Calculated properties

NaH (sodium hydride) in Fm3̄m by PBE -> formation energy -0.20 eV per atom [experiment: formation enthalpy = -0.297 eV/atom (rock-salt, 298 K)]
AgI in F-43m by PBE0 -> formation energy -0.43 eV per atom [experiment: formation enthalpy = -14.91 kcal/mol (zinc blende (γ))]